Calculated properties

formula, symmetry, case, method, remark, result
SnGeSi₂O₈, C2, -, SevenNet-0 (machine-learned potential), -, lowest optical phonon at the zone centre (negative if imaginary) 61.24 cm⁻¹
Ba4Ti2PtO10, Cmce, "+3% uniaxial strain along [010], other dimensions held", PBEsol, doubtful, mean electron mass 1.47 electron masses
GeSi₅N₈, Pm, "biaxial ε∥ = -1.5%, (010) plane", PBEsol, -, lattice constant a 7.561 Å; lattice constant b 2.959 Å; lattice constant c 7.588 Å; density 3.663 g/cm³; mean distance to the nearest neighbour 1.727 Å; shortest distance from Ge to its first shell of neighbours 1.791 Å
SiGeC₂, P6̄m2, "biaxial ε∥ = -2.25%, (101̄0) plane", HSE06, -, theoretical smallest direct gap 2.168 eV